Calculated properties

Q: What does r2SCAN+rVV10 give for an S atom (in HNiS; bonded to H and Ni; accepting an H bond from O) of the adsorbed product of the step O-Ni(C5H5)* + H2S → O-Ni(SH)* + CpH (earlier: NiCp2 binds at O-H and loses Cp as CpH) on α-cristobalite SiO<sub>2</sub>(101) surface with 4.9 single silanol groups per nm² (coverage 0.61 per nm²) (remark: the product may have lower forms)?
A: The S-H bond distance is 1.34 Å, the S-Ni bond distance is 2.13 Å, the H···A distance as acceptor A in O–H···A is 2.32 Å and the perpendicular height above the outermost heavy atom of the adsorbate-free substrate is 2.2 Å.